Calculated properties

Task: estimate the transition-state theory on r²SCAN+rVV10 result for the reaction O-H* + WCl5 → O-WCl4* + HCl on OH-terminated amorphous HfO2 (6.7 OH nm⁻²) (1.19 nm² slab cell, gas phase at 10 Pa) (remark: this method missed its lab check on sticking probabilities; a higher saddle may lie on the way; includes a rearrangement of the surface; one patch of a glass that a learned potential made; other bonds change too; the saddle may be that of another motion; with estimated vibrations).
Answer: log10 of the net turnover frequency in s⁻¹ at 150 °C, neglecting competing reactions 0.1, log10 of the net turnover frequency in s⁻¹ at 250 °C, neglecting competing reactions 2.7, log10 of the net turnover frequency in s⁻¹ at 350 °C, neglecting competing reactions 3.8 and log10 of the net turnover frequency in s⁻¹ at 450 °C, neglecting competing reactions 4.0

Task: estimate the transition-state theory on optB88-vdW//r²SCAN+rVV10 result for the reaction Si-H* + SiMe3(NMe2) → Si-SiMe3* + HNMe2 (SiMe3(NMe2) = (dimethylamino)trimethylsilane) on H/Si0.5Ge0.5(100)-(2×1) (two H per dimer, one on each atom) (1.22 nm² slab cell, gas phase at 10 Pa) (remark: r2SCAN+rVV10 missed its lab check on sticking probabilities; one random arrangement of the alloy; with estimated vibrations).
Answer: log10 of the net turnover frequency in s⁻¹ at 150 °C, neglecting competing reactions -11.3, log10 of the net turnover frequency in s⁻¹ at 250 °C, neglecting competing reactions -9.5, log10 of the net turnover frequency in s⁻¹ at 350 °C, neglecting competing reactions -8.3 and log10 of the net turnover frequency in s⁻¹ at 450 °C, neglecting competing reactions -7.3

Task: estimate the transition-state theory on r²SCAN+rVV10 result for the reaction O-[C3H9Si]* + Hf(OiPr)4 → O-Hf(OiPr)3* + [C3H9Si]OiPr (Hf(OiPr)4 = tetraisopropoxohafnium) at a full inhibitor layer of (dimethylamino)trimethylsilane (bound by SiMe3(NMe2) + H* → SiC3H9* + C2H7N; 2.8 per nm²), less one molecule per cell, on OH-terminated amorphous SiO2 (4.1 OH nm⁻²) (1.45 nm² slab cell, gas phase at 10 Pa) (remark: not checked against measurements; crowded by its periodic images; from a constrained structure, not a true saddle; one patch of a glass that a learned potential made; the slab has a lower form; the top may be a constrained point on the way into the layer; with estimated vibrations).
Answer: log10 of the net turnover frequency in s⁻¹ at 150 °C, neglecting competing reactions -1.7, log10 of the net turnover frequency in s⁻¹ at 250 °C, neglecting competing reactions -2.4 and log10 of the net turnover frequency in s⁻¹ at 350 °C, neglecting competing reactions -2.8

Q: What does transition-state theory on rev-vdW-DF2//r²SCAN+rVV10 give for the reaction N-H* + Ru(tmm)(CO)3 → N-Ru(CO)3(tmm·H)* (Ru(tmm)(CO)3 = tricarbonyl(trimethylenemethane)ruthenium) at a full inhibitor layer of butanoic acid (bound by nPrCOOH + NH2* → C4H7O2* + NH3; 4.3 per nm²), less one molecule per cell, on amorphous Si3N4 with surface densities of 4.3 NH2 and 4.3 NH per nm² (1.16 nm² slab cell, gas phase at 10 Pa) (remark: not checked against measurements; its edge-sharing tetrahedra may be unusually reactive; no saddle was found; one patch of a glass that a learned potential made; the product can fall back, so it assumes a further step that takes 1 s; the products lie above the transition state; the slab has a lower form; with estimated vibrations)?
A: The log10 of the net turnover frequency in s⁻¹ at 150 °C, neglecting competing reactions is -32.4, the log10 of the net turnover frequency in s⁻¹ at 250 °C, neglecting competing reactions is -28.8 and the log10 of the net turnover frequency in s⁻¹ at 350 °C, neglecting competing reactions is -26.3.

Task: estimate the transition-state theory on rev-vdW-DF2//r²SCAN+rVV10 result for the reaction O-H* + Ru(tmm)(CO)3 → O-Ru(CO)3(tmm·H)* (Ru(tmm)(CO)3 = tricarbonyl(trimethylenemethane)ruthenium) at a full inhibitor layer of butylphosphonic acid (bound by BuPO3H2 + OH* → PC4H10O3* + H2O; 4.5 per nm²) on hydroxylated (-111) surface of monoclinic ZrO2, with 4.5 bridging OH groups per nm² (1.33 nm² slab cell, gas phase at 10 Pa) (remark: not checked against measurements; a structure isn't fully relaxed; from a constrained structure, not a true saddle; other bonds change too; the final products' energy is unknown; the reference layer relaxed to a lower form; with estimated vibrations).
Answer: log10 of the net turnover frequency in s⁻¹ at 150 °C, neglecting competing reactions -83.0, log10 of the net turnover frequency in s⁻¹ at 250 °C, neglecting competing reactions -67.2 and log10 of the net turnover frequency in s⁻¹ at 350 °C, neglecting competing reactions -56.5

Q: What does transition-state theory on rev-vdW-DF2//r²SCAN+rVV10 give for the reaction O-H* + MoO2Cl2 → O-MoO2Cl* + HCl at a full inhibitor layer of butylphosphonic acid (bound by BuPO3H2 + OH* → PC4H10O3* + H2O; 4.7 per nm²), less one molecule per cell, on OH-terminated amorphous Ta2O5 (4.7 OH nm⁻²) (1.27 nm² slab cell, gas phase at 10 Pa) (remark: not checked against measurements; one patch of a glass that a learned potential made; the reference layer relaxed to a lower form; the slab has a lower form; with estimated vibrations)?
A: The log10 of the net turnover frequency in s⁻¹ at 250 °C, neglecting competing reactions is -9.7, the log10 of the net turnover frequency in s⁻¹ at 400 °C, neglecting competing reactions is -7.8 and the log10 of the net turnover frequency in s⁻¹ at 550 °C, neglecting competing reactions is -6.4.

Task: estimate the transition-state theory on rev-vdW-DF2//r²SCAN+rVV10 result for the reaction HfCl4 → HfCl3* + Cl* at a full inhibitor layer of butanal (bound by butanal → C4H7O* + ½ H2; 5.6 per nm²), less one molecule per cell, on bare TiN(100) (1.78 nm² cell, gas at 10 Pa) (remark: not checked against measurements; from a constrained structure, not a true saddle; other bonds change too; the product can fall back, so it assumes a further step that takes 1 s; with estimated vibrations).
Answer: log10 of the net turnover frequency in s⁻¹ at 150 °C, neglecting competing reactions 0.2, log10 of the net turnover frequency in s⁻¹ at 250 °C, neglecting competing reactions -0.7 and log10 of the net turnover frequency in s⁻¹ at 350 °C, neglecting competing reactions -2.6

Task: estimate the transition-state theory on HSE06-D3(BJ)//r²SCAN+rVV10 result for the reaction EtOH → OEt* + H* (by O-H scission; EtOH = ethanol) on W native oxide, modeled as a-WO3 with 4.1 OH/nm² (1.46 nm² slab cell, gas phase at 10 Pa) (remark: r2SCAN+rVV10 missed its lab check on sticking probabilities; one patch of a glass that a learned potential made; the product can fall back, so it assumes a further step that takes 1 s; with estimated vibrations).
Answer: log10 of the net turnover frequency in s⁻¹ at 150 °C, neglecting competing reactions -6.2, log10 of the net turnover frequency in s⁻¹ at 250 °C, neglecting competing reactions -7.6, log10 of the net turnover frequency in s⁻¹ at 350 °C, neglecting competing reactions -8.5 and log10 of the net turnover frequency in s⁻¹ at 450 °C, neglecting competing reactions -9.2